DFT results

* PtSTe in P-3m1, neutral Pt vacancy (V_Pt) (next to 6 Te), 24-atom cell: PBE+D3(BJ) average DOS within approximately ±0.4 eV of the Fermi level 0.322 states/eV per atom
* TlBS3 in P21/c, Si on the Tl site (Si_Tl), 25% Si: WC (remark: doubtful) theoretical max. energy gap near E_F 0.780 eV
* CdMgTe2 in P3m1, (11-20) surface, 6.9 Å film: DFT (PBEsol) ionisation energy 5.63 eV
* AlZr2N MAX phase, (10-10) surface, 8.5 Å film: DFT (PBE) work function Φ 3.88 eV
* NiTaSi2 in Pmn21, (100) surface, 6.1 Å film: rev-vdW-DF2 work function Φ 4.67 eV
* Hf3Si2 in P4/mbm, neutral Si vacancy (V_Si), 30-atom cell: DFT (PBEsol) average DOS within approximately ±0.4 eV of the Fermi level 0.732 states/eV per atom
* tetragonal diplatinum silicide, (100) surface, 9.9 Å film: PET-OMAD-S (machine-learned potential) (remark: doubtful) surface energy σ 1.62 J/m^2
* Ga4Mn in Im-3m, neutral Mn vacancy (V_Mn), 30-atom cell, Mn-rich: SevenNet-l3i5 (machine-learned potential) E_form 1.67 eV